When Br_i in α-Ta3Ge is calculated with r2SCAN, the binding energy of a single interstitial Br atom is -5.14 eV, the partial atomic volume of a single added Br atom is 23.4 Å^3 and the Δμ_tot of the cell upon incorporation of a single Br atom is 0.00 μ_B.

We ran r2SCAN+U on Br_i in BaLa8CoSi6O26 (space group P3) (remark: with the framework broken) and found that its binding energy of a single interstitial Br atom is -1.79 eV.

When Br_i in La5RhGa2 (space group Pbam) is calculated with r2SCAN (remark: for that concentration alone, with the framework broken), the binding energy of a single interstitial Br atom is 2.29 eV.